Formula, Method, Remark, log10 of the reaction efficiency k/k_coll at 100 °C in the high-pressure limit, log10 of the reaction efficiency k/k_coll at 200 °C in the high-pressure limit, log10 of the reaction efficiency k/k_coll at 300 °C in the high-pressure limit, log10 of the reaction efficiency k/k_coll at 400 °C in the high-pressure limit
gas-phase abstraction Ru(MeCp)2 + CH3 → Ru(cyclo[C(CH2)CHCHCHCH])(MeCp) + CH4, transition-state theory with Eckart tunneling on ωB97M-V//ωB97X-D3(BJ), not checked against measurements, -8.7, -7.9, -7.2, -6.7
homogeneous gas reaction in which TiF4 and GeH4 swap ligands to yield TiHF3 and GeH3F, transition-state theory with Eckart tunneling on ωB97M-V//ωB97X-D3(BJ), not checked against measurements, -22.4, -18.3, -15.6, -13.7